At the B3LYP-D4/C-PCM level, the transition state in the aqueous oxidation of the Ge-H bond of GeH2(GeH3)-H (a cluster model of germanium) by H2O2 with HF (3 further explicit waters, etchant at 1 mol/L, its parts already together, one-step oxidation; at this point: Ge-O forms, H-O forms, Ge-H breaks, O-O breaks and H transfer) shows a length of the Ge–H bond to the leaving group of 1.644 Å, a magnitude of the imaginary wavenumber of 980 cm⁻¹, an incipient Ge–O bond length of 2.989 Å and an entering group–reaction centre–leaving group angle of 8 deg.

At the r2SCAN-D4/SMD//B3LYP-D4 level, Y–O bond cleavage in YF2(H2O)-OY(OH)2(H2O) (a cluster model of Y2O3) by HCl in aqueous solution (3 further explicit waters, etchant at 1 mol/L, its parts already together, an alternative to the lowest path found, a path on which the metal first binds the new group) (remark: this method missed its lab check; the metal has fewer neighbors than in many solids, so may react far more easily than its film; the metal may hold too few waters; ωB97M-V's barriers on metals are below measured ones; forms with a further bridge, which can be much lower, were left out) shows a Gibbs free energy of activation ΔG‡ at 25 °C for the greatest climb from the reactants or any previously reached minimum of 41.0 kJ mol⁻¹.